Calculated properties

Calculations on an O atom (bonded to 1 Ga and 2 Zn at 1.81 to 1.95 Å) in a-InGaZnO₄ (low density, 5.53 g/cc) (defect-free, quenched sample 7) with r2SCAN with semicore states (remark: such values missed their lab check; a learned potential made the glass) yield a nuclear quadrupole coupling constant C_Q of ¹⁷O of 3.41 MHz.